Calculated properties

When RhF6 adsorbed on Si-terminated MnP-type RhSi(011) (axes b < a < c) precovered with 7.6 CH3 per nm² (1.58 nm² cell) is calculated with rev-vdW-DF2 (remark: the layer rearranges into a higher form than its reference, and a lower one may exist; the search may have missed a lower arrangement of the layer), the minimum bond length from adsorbed-species fluorine to surface silicon is 1.68 Å, the minimum bond length from adsorbed-species fluorine to surface rhodium is 2.30 Å and the longest intra-adsorbate Rh-F bond length is 2.28 Å.